Calculated properties

film of cubic BaNbO3(100) on 3C-Ag(100); r2SCAN+rVV10; W_sep 1.29 J m-2; minimum interfacial distance 2.52 Å; ΔΦ (BaNbO3 relative to Ag) -1.83 eV
film of fcc Co(100) on Cu3Au-type HfIr3(100); r2SCAN+rVV10; W_sep 4.74 J m-2; minimum interfacial distance 2.34 Å; ΔΦ (Co relative to HfIr3) -0.667 eV
film of hexagonal PtSn(10-11) on cubic ZnTe(100); r2SCAN+rVV10 (remark: this method failed a lab check: work of separation); W_sep 1.24 J m-2
P63/mmc TlInS2(10-10) on R-3m NaInS2(10-14), fit 3; r2SCAN+rVV10; W_sep 0.402 J m-2; minimum interfacial distance 2.68 Å; interface dipole (ID) -0.644 eV
film of tetragonal Sr2TiO4(001) on cubic GaAs(100), fit 2; r2SCAN+rVV10; W_sep 1.18 J m-2; minimum interfacial distance 1.88 Å; interface dipole (ID) -2.92 eV
film of cubic Cu3Au(100) on fcc Cu(100), fit 3; r2SCAN+rVV10; W_sep 4.22 J m-2; minimum interfacial distance 2.50 Å; ΔΦ (Cu3Au relative to Cu) 0.0315 eV
film of tetragonal AgAlS2(101) on cubic PbSe(110); r2SCAN+rVV10; W_sep 0.775 J m-2; minimum interfacial distance 2.41 Å; interface dipole (ID) 1.41 eV
R-3m Sr2NBr(10-11) on Cc Cu2SiS3(010); r2SCAN+rVV10; W_sep 0.523 J m-2; minimum interfacial distance 2.32 Å; interface dipole (ID) -1.46 eV
P-4m2 InGaAs2(100) [zincblende (110)] on P4mm BaTiO3(100); r2SCAN+rVV10; W_sep 0.699 J m-2; minimum interfacial distance 2.25 Å; interface dipole (ID) 0.0363 eV
film of body-centered cubic V(110) on tetragonal CaMoO4(001); r2SCAN+rVV10 (remark: this method failed a lab check: work of separation); W_sep 2.71 J m-2
film of hexagonal YSi2(11-20) on cubic Ca3BiN(100), fit 3; r2SCAN+rVV10 (remark: this method failed a lab check: work of separation); W_sep 1.26 J m-2
film of hexagonal Pt2Si3(0001) on cuprite Cu2O(111); r2SCAN+rVV10 (remark: this method failed a lab check: work of separation); W_sep 2.23 J m-2
Fm-3m GeTe(100) on F-43m GaP(110); r2SCAN+rVV10; W_sep 0.695 J m-2; minimum interfacial distance 2.42 Å; interface dipole (ID) -0.409 eV
film of hexagonal InGaO3(10-10) on rhombohedral NaYS2(0001); r2SCAN+rVV10; W_sep 0.510 J m-2; minimum interfacial distance 2.30 Å; interface dipole (ID) 1.75 eV
P21/m ZrSe3(001) on Pbcn CaNb2O6(010); r2SCAN+rVV10; W_sep 0.331 J m-2; minimum interfacial distance 3.19 Å; interface dipole (ID) -0.327 eV
film of body-centered cubic Nb(110) on tetragonal MgF2(110); r2SCAN+rVV10 (remark: this method failed a lab check: work of separation); W_sep 0.819 J m-2
F-43m SiC(110) on F-43m ScPdSb(110); r2SCAN+rVV10; W_sep 2.28 J m-2; minimum interfacial distance 2.21 Å; interface dipole (ID) 1.10 eV
film of cubic BAs(100) on B1 MgO(100); r2SCAN+rVV10; W_sep 1.02 J m-2; minimum interfacial distance 1.55 Å; interface dipole (ID) 2.76 eV
P6/mmm SrAg5(0001) on P6/mmm ZrB2(0001); r2SCAN+rVV10; W_sep 3.73 J m-2; minimum interfacial distance 2.55 Å; ΔΦ (SrAg5 relative to ZrB2) -2.37 eV
film of orthorhombic ScAlO3(100) on orthorhombic Si2CN4(100); r2SCAN+rVV10; W_sep 1.74 J m-2; minimum interfacial distance 1.63 Å; interface dipole (ID) -1.08 eV
film of body-centered cubic V(100) on cubic SrHg(100); r2SCAN+rVV10; W_sep 2.18 J m-2; minimum interfacial distance 2.63 Å; ΔΦ (V relative to SrHg) 0.0563 eV
film of D8m W5Si3(101) on orthorhombic MgSiN2(010); r2SCAN+rVV10 (remark: this method failed a lab check: work of separation); W_sep 2.81 J m-2
film of cubic TiIr3(100) on cubic Cu3NbSe4(100); r2SCAN+rVV10 (remark: this method failed a lab check: work of separation); W_sep 2.35 J m-2
film of cubic BaSnO3(100) on zircon-type HfSiO4(110); r2SCAN+rVV10; W_sep 1.33 J m-2; minimum interfacial distance 2.01 Å; interface dipole (ID) -1.85 eV